DFT results

The ligand transfer F* + Hhfac → hfac* + HF, which hands hfac to a top Hf atom (originally bonded to 5 F and 1 O) on am-HfO$_{2}$ with 6.7 F per nm² of surface (1.19 nm² cell) was studied in r²SCAN+rVV10 (remark: this method missed its lab check on barriers; a higher saddle may lie on the way; a lower path may exist; a more strongly bound state lies off this path; one patch of a glass that a learned potential made; the barrier may be largely the molecule's release from another site; the surface is metastable, as it has a lower form), where its overall energy barrier, desorption included (largest energy rise from any state to any later state) equals 1.05 eV.
Within RPBE//r²SCAN+rVV10, the reaction O-AlBr2* + H2O → O-AlBr(OH)* + HBr (co-reactant's ligand exchange; following O-H* + AlBr3 → O-AlBr2* + HBr; the grafted Al is bonded to one O and two OH of the surface) on hydroxylated alpha-Al$_{2}$O$_{3}$ (0001) surface with 15.3 bridging OH groups per square nanometre (1.37 nm² cell) (remark: r2SCAN+rVV10 missed its lab check on barriers; a lower path may exist; other bonds change too; the saddle may be that of another motion) is found to have an overall activation energy, largest rise from any state to a later one, with desorption included of 0.43 eV.
Within BEEF-vdW on rescaled rev-vdW-DF2 geometries, hydrogen ingress at the stepped (211) face of rhodium (the most weakly bound atom of an adsorbed layer of 9.9 H atoms/nm² (7 per cell), with the others left on the surface, from its most stable site up to 2.15 Å deep to that 2.15 to 4.3 Å deep) (remark: not checked against measurements) is found to have an overall activation barrier E$_{a}$ (not ZPE-corrected) of 0.44 eV.
inward H diffusion at Ru(10-11) (the most weakly bound atom of an adsorbed layer of 10.6 H atoms/nm² (7 per cell), with the others left on the surface, from its most stable site on the surface to that up to 2.15 Å deep) was studied in r²SCAN+rVV10 on rescaled rev-vdW-DF2 geometries (remark: not checked against measurements; the saddle leads to a state with another adatom moved), where its overall activation barrier E$_{a}$ (not ZPE-corrected) equals 1.32 eV.
Within HSE06-D3(BJ)//r²SCAN+rVV10, the reaction O-In(NMe2)2* + NH3 → O-In(NH2)(NMe2)* + HNMe2 (co-reactant's ligand exchange; following O-H* + In(NMe2)3 → O-In(NMe2)2* + HNMe2; the grafted In is bonded to one O and one OH of the surface) on (101) face of α-cristobalite (SiO$_{2}$) bearing 4.9 single silanols (≡Si–OH) per square nanometre (1.63 nm² cell) (remark: r2SCAN+rVV10 missed its lab check on barriers; a barrierless path may exist; a higher saddle may lie on the way; a lower path may exist; the path ends above the lowest product, and the step's own rise may be far lower; the saddle covers only a later part of the step; the starting surface has a lower form) is found to have an overall activation energy (maximum energy increase from any state to any later state, including desorption) of 1.42 eV.